Calculations on Al1 As3 Ga2 (I-4m2) ((001) biaxial strain, ε = -2.4%) with GFN1-xTB (tight binding) yield an energy relative to the unstrained cell of 7.304 meV/atom and a mean in-plane stress, positive in tension of -2.179 GPa.
Calculations on body-centered cubic Pb (ε_[001] = +0.5%, uniaxial) with PET-MAD-S 1.6 (machine-learned potential) yield an energy relative to the unstrained cell of -0.050 meV/atom and a uniaxial stress, positive in tension of -0.077 GPa.
With PET-OMat-S (machine-learned potential), we obtain for Y2C3N6 (R-3c) (+1.2% biaxial strain in the (0001) plane) an energy relative to the unstrained cell of 1.316 meV/atom and a mean in-plane stress, positive in tension of 1.062 GPa.
Calculations on Cu2 O4 Pd1 Pt1 (P2/m) (ε_[001] = -3%, uniaxial) with BEEF-vdW (remark: doubtful) yield an energy relative to the unstrained cell of 8.132 meV/atom.
With GAM, we obtain for Al1 As1 In2 N2 (P3m1) ((0001) biaxial strain, ε = -2%) (remark: doubtful) an energy relative to the unstrained cell of 7.667 meV/atom.
With PET-OMat-S (machine-learned potential), we obtain for delafossite CuGaO2 (uniaxial [11-20] strain of +1.5%, laterally clamped) an energy relative to the unstrained cell of 1.595 meV/atom and a uniaxial stress, positive in tension of 2.977 GPa.
With PET-OMat-S (machine-learned potential), we obtain for Fe2Pt2PdNi2 (C2/m) (+0.5% uniaxial strain along [001]) an energy relative to the unstrained cell of 0.202 meV/atom and a uniaxial stress, positive in tension of 0.992 GPa.
With r²SCAN, we obtain for Cd1 I4 Ti2 (C2/m) ((001) biaxial strain, ε∥ = +1.6%, ε⊥ = 0) an energy relative to the unstrained cell of 1.484 meV/atom and a mean in-plane stress, positive in tension of 0.531 GPa.
With EAM (force field), we obtain for B2 CoFe (Pm-3m) (uniaxial [001] strain of +1.6%, laterally clamped) an energy relative to the unstrained cell of 1.991 meV/atom and a uniaxial stress, positive in tension of 3.474 GPa.
Calculations on RbLiMoO4 (P31c) (-0.5% biaxial strain in the (0001) plane) with MACE-MPA-0+D3(BJ) (machine-learned potential) yield an energy relative to the unstrained cell of 0.161 meV/atom and a mean in-plane stress, positive in tension of -0.284 GPa.
With PET-OMAD-S (machine-learned potential), we obtain for karrooite (MgTi2O5) (Cmcm) ((010) biaxial strain, ε∥ = +1.6%, ε⊥ = 0) an energy relative to the unstrained cell of 6.744 meV/atom and a mean in-plane stress, positive in tension of 5.754 GPa.
Calculations on Ni1 Ru9 (P-6m2) ((0001) biaxial strain, ε∥ = -3.6%, ε⊥ = 0) with PET-OMat-S (machine-learned potential) yield an energy relative to the unstrained cell of 84.90 meV/atom and a mean in-plane stress, positive in tension of -31.11 GPa.
With SOGGA, we obtain for Ag2 Ge1 S3 (Cmc2_1) (uniaxial [010] strain of -3.6%, laterally clamped) an energy relative to the unstrained cell of 8.718 meV/atom and a uniaxial stress, positive in tension of -3.572 GPa.
Calculations on Ca1 O8 P2 Ti1 (C2/m) ((100) biaxial strain, ε∥ = +3.6%, ε⊥ = 0) with SevenNet-l3i5 (machine-learned potential) yield an energy relative to the unstrained cell of 19.18 meV/atom and a mean in-plane stress, positive in tension of 6.144 GPa.
With r²SCAN+D3(BJ), we obtain for Ca2Al2Te5 (P-3m1) (+1.6% biaxial strain in the (0001) plane, other dimensions held) an energy relative to the unstrained cell of 4.078 meV/atom and a mean in-plane stress, positive in tension of 1.246 GPa.
Calculations on N2 Si1 (Pa-3) (ε_[001] = -2.4%, uniaxial) with PBEsol yield an energy relative to the unstrained cell of 10.20 meV/atom and a uniaxial stress, positive in tension of -18.97 GPa.
With PET-MAD-S 1.6 (machine-learned potential), we obtain for Ni5 Sc4 Zr1 (P4/mmm) (+3% [001]/[100] shear strain) an energy relative to the unstrained cell of 1.554 meV/atom and a shear stress of 1.082 GPa.
Calculations on Ti6CoPt (I4/mmm) (-2% biaxial strain in the (001) plane) with r²SCAN yield an energy relative to the unstrained cell of 7.418 meV/atom and a mean in-plane stress, positive in tension of -3.585 GPa.
Calculations on Ti4 W5 (I4/mmm) (uniaxial [100] strain of +3.6%, laterally clamped) with EAM (force field) yield an energy relative to the unstrained cell of 14.63 meV/atom and a uniaxial stress, positive in tension of 7.360 GPa.
With PBEsol, we obtain for Sc4C3 (I-43d) (-1.6% biaxial strain in the (110) plane) an energy relative to the unstrained cell of 5.473 meV/atom and a mean in-plane stress, positive in tension of -4.254 GPa.
With MEAM (force field), we obtain for fct FePt (+1.5% [110]/[001] shear strain) an energy relative to the unstrained cell of 0.998 meV/atom and a shear stress of 1.599 GPa.
With PET-MAD-S 1.6 (machine-learned potential), we obtain for Co1 In3 (P4_2/mnm) ((100) biaxial strain, ε = +0.8%) an energy relative to the unstrained cell of 0.982 meV/atom and a mean in-plane stress, positive in tension of 0.950 GPa.
With PBEsol, we obtain for Fe4 Ir1 Ti1 (F-43m) (uniaxial [001] strain of +2.4%, laterally clamped) an energy relative to the unstrained cell of 6.403 meV/atom and a uniaxial stress, positive in tension of 7.359 GPa.
Calculations on Ge1 Pd1 Ti1 (Pnma) (ε_[001] = +1%, uniaxial) with MACE-MPA-0 (machine-learned potential) yield an energy relative to the unstrained cell of 0.829 meV/atom and a uniaxial stress, positive in tension of 1.665 GPa.